Computed values

## Si₃₆N₂₂C₂₈H₅₄ model of a-SiCN:H at 39 at% H, reaction Si-CH3 + H2S → Si-SH + CH4 of one molecule with one Si-CH3 bond, at one 1.86 Å bond picked as typical, with the attacked Si bonded to 2 N and 2 C, and the leaving C to 3 H and 1 Si at angles of 110°, 111° and 112° to the bond
transition-state theory on r2SCAN+rVV10 results
remark: not checked against measurements; the glass is a bond-switching model; no tunnelling or back reaction
log10 prefactor (s⁻¹, incl. ZPE term, 900 °C): 12.3